Within DFT-r2SCAN, La3Pd7Ga2 in I4/mmm is found to have an unscreened Drude plasma energy of 3.24 eV, a smallest principal value of unscreened ħω_p of 3.14 eV, a lowest plasmon frequency of 10.34 eV, an opaque-surface solar absorptance α$_{sol}$ of 48 %, a T$_{lum}$ (film thickness 10 nm) of 28 % and a hyperbolic bandwidth of 0.00 eV.
Within DFT-r2SCAN, RhIrPt$_2$ in I$\bar{4}$m2 is found to have an unscreened Drude plasma energy of 7.23 eV, a smallest principal value of unscreened ħω_p of 5.67 eV, a plasmonic FOM (−Re ε/Im ε) at 633 nm of 0.99, an opaque-surface solar absorptance α$_{sol}$ of 18 %, a T$_{lum}$ (film thickness 10 nm) of 11 % and a hyperbolic bandwidth of 0.00 eV.
Within DFT-r2SCAN, MnFe$_3$ in P6$_3$/mmc is found to have an unscreened Drude plasma energy of 3.04 eV, a smallest principal value of unscreened ħω_p of 2.81 eV, a lowest plasmon frequency of 13.59 eV, an opaque-surface solar absorptance α$_{sol}$ of 38 %, a T$_{lum}$ (film thickness 10 nm) of 14 % and a hyperbolic bandwidth of 0.00 eV.
Within r2SCAN+rVV10, BaAg2InTe4 in I-42m is found to have an unscreened Drude plasma energy of 2.14 eV, a smallest principal value of unscreened ħω_p of 1.03 eV, a lowest plasmon frequency of 12.35 eV, an opaque-surface solar absorptance α$_{sol}$ of 71 %, a T$_{lum}$ (film thickness 10 nm) of 51 % and a hyperbolic bandwidth of 0.01 eV.
Within DFT-r2SCAN, Mg$_6$IrPd$_5$ in Cmmm is found to have an unscreened Drude plasma energy of 5.56 eV, a smallest principal value of unscreened ħω_p of 5.27 eV, a lowest plasmon frequency of 14.94 eV, a plasmonic FOM (−Re ε/Im ε) at 633 nm of 0.63, an opaque-surface solar absorptance α$_{sol}$ of 31 % and a T$_{lum}$ (film thickness 10 nm) of 32 %.
Pd$_8$PtGe$_2$ in C2/m was studied in DFT-r2SCAN, where its unscreened Drude plasma energy equals 4.15 eV, its smallest principal value of unscreened ħω_p equals 3.55 eV, its plasmonic FOM (−Re ε/Im ε) at 633 nm equals 0.47, its opaque-surface solar absorptance α$_{sol}$ equals 34 %, its T$_{lum}$ (film thickness 10 nm) equals 26 % and its hyperbolic bandwidth equals 0.00 eV.
Cu$_5$InGe in P4/mmm was studied in DFT-r2SCAN, where its unscreened Drude plasma energy equals 7.84 eV, its smallest principal value of unscreened ħω_p equals 7.23 eV, its lowest plasmon frequency equals 14.11 eV, its plasmonic FOM (−Re ε/Im ε) at 633 nm equals 1.2, its opaque-surface solar absorptance α$_{sol}$ equals 26 % and its T$_{lum}$ (film thickness 10 nm) equals 39 %.
Within DFT-r2SCAN, Y$_4$Mg$_3$Pd in P4/mmm is found to have an unscreened Drude plasma energy of 3.06 eV, a smallest principal value of unscreened ħω_p of 2.89 eV, a lowest plasmon frequency of 11.33 eV, a plasmonic FOM (−Re ε/Im ε) at 633 nm of 0.22, an opaque-surface solar absorptance α$_{sol}$ of 42 % and a T$_{lum}$ (film thickness 10 nm) of 34 %.